{"compound": "C15 TaV2", "space_group": "Fd-3m", "method": "DFT (r2SCAN)", "density of states within about 0.4 eV of the Fermi level [states/eV per atom]": 1.391}
{"compound": "CdAl4SbAs3Se", "space_group": "Pm", "method": "hybrid DFT (HSE06)", "volume [Å³ per atom]": 25}